Computed values

## ordered Cd0.5Hg0.5Te [P3m1], +1% uniaxial strain parallel to [11-20]
r2SCAN meta-GGA results
E(ε) − E(0): 0.412 meV per atom
stress along the uniaxial loading direction (positive for tension): 0.370 GPa

## GaAl2 [I4/mmm]
PBE+rVV10L results
density of electronic states g(E) within roughly 0.2 eV on either side of the Fermi level: 0.412 states/eV per atom